Computed values

| Compound | Space group | observed | Theory | E$_{form}$ [eV per atom] |
|---|---|---|---|---|
| Fr$_2$Rb$_2$CdSb$_2$ | R$\bar{3}$m | - | r2SCAN+rVV10 | -0.5 |
| Cs$_2$RbAs | P6$_3$/mmc | - | r2SCAN+rVV10 | -0.5 |
| V$_3$Fe$_4$Zn | R$\bar{3}$m | - | r²SCAN | 0.0 |
| MnCu3Au3 | P63/m | - | r²SCAN | -0.1 |
| Ca2UPuN4 | P2/m | - | r²SCAN | -1.5 |
| SrNiIrGe$_2$ | I$\bar{4}$m2 | - | r²SCAN | -0.6 |
| SrMg$_2$Pt | Cmcm | - | r²SCAN | -0.6 |
| CeZrMoO$_6$ | P4$_2$nm | - | r2SCAN+U | -3.1 |
| BaMgAg$_4$Zn$_2$ | R$\bar{3}$m | - | r²SCAN | -0.1 |
| Ba$_2$PtPuO$_6$ | C2/m | - | r²SCAN | -2.5 |
| ZrRuSi | P-62m | - | r²SCAN | -1.0 |
| Ta4Nb4Tc | I4/mmm | - | r²SCAN | -0.1 |
| α-Na2PtO3 | C2/c | - | r²SCAN | -1.3 |
| Ca$_3$Ir$_4$Al$_7$ | C2/m | - | r²SCAN | -0.7 |
| Fr$_2$GeCl$_4$ | I4/mmm | - | r2SCAN+rVV10 | -1.8 |
| La$_6$N$_3$S$_4$Br | Pnma | - | r²SCAN | -2.2 |
| C$_{17}$H$_{17}$BrN$_2$ | P$\bar{1}$ | - | r2SCAN+rVV10 | 0.0 |
| pyrochlore Sn$_2$Ta$_2$O$_7$ | - | - | r²SCAN | -2.4 |
| Y$_3$FeAl$_3$Sn$_2$ | P$\bar{6}$2m | - | r²SCAN | -0.6 |
| Rb$_2$NbBr$_5$Cl | I4mm | - | r2SCAN+rVV10 | -1.6 |
| Na2Li2IrO4 | C2/m | - | r²SCAN | -1.6 |
| Y$_2$Al$_2$Ge$_3$ | C2/m | - | r²SCAN | -0.6 |
| Sr2Ag3Zn2 | C2/m | - | r²SCAN | -0.2 |
| BaCaLaSbO$_6$ | P$\bar{1}$ | - | r²SCAN | -2.8 |
| Mg2Co3MnS8 | R-3m | - | r²SCAN | -0.8 |
| KFeNbTe$_3$ | P2$_1$/m | - | r2SCAN+rVV10 | -0.6 |
| RbHg$_2$VBr$_8$ | P$\bar{1}$ | - | r2SCAN+rVV10 | -1.0 |
| KTlNiF$_6$ | P$\bar{3}$1c | - | r2SCAN+U | -2.4 |
| LiLaNp$_2$O$_8$ | Cmmm | - | r²SCAN | -3.1 |
| α-MoCl$_2$ | - | formation enthalpy -67.4 kcal/mol (298 K) | r2SCAN+U+rVV10 | -0.8 |
| Cu$_4$Sb | I4/m | - | r²SCAN | 0.1 |
| PbAl$_2$I$_2$Br$_6$ | C2/m | - | r2SCAN+rVV10 | -1.1 |